Calculated properties

near-interface oxygen vacancy in a-HfO2/a-InGaZn4O7, distance to interface 2 = 0.8 Å, in a-HfO2, Hf coordination number 3 | TASK (remark: one site in one model; shallow levels aren't counted; the defect moves or rebonds away from this site; a lower structure may be missing) | most stable charge state over the full E_F range of the a-InGaZn4O7 bandgap: 2 e